Calculated properties

| compound | symmetry | functional | result |
|---|---|---|---|
| Zr2RuSb2 | Pn-3m | r2SCAN, with faces that a learned potential relaxed and DFT didn't | 5 nm particle formation energy from slabs optimized with a machine learning potential rather than DFT -0.250 eV per atom |
| Ta7Se2S | P4/nmm | r2SCAN+rVV10 | cell volume per atom 18.2 Å³/atom |